DFT results

Within HSE06, the (0 0 1) surface plane of AuCu₃In [Imma, orthorhombic] (12.7 Å thin film) is found to have a DOS within ~0.2 eV of EF of 0.223 states/eV per atom.
The (0001) surface plane of MgIr₂Sn₂ [P-3m1, trigonal] (10.8 Å thin film) was studied in PBEsol, where its DOS within ~0.2 eV of EF equals 0.468 states/eV per atom.